Calculated properties

Task: estimate the the relaxation of a second structure type (r2SCAN) result for LiZrAs in #129.
Answer: calculated half-Heusler KS band gap E_g^KS 0.00 eV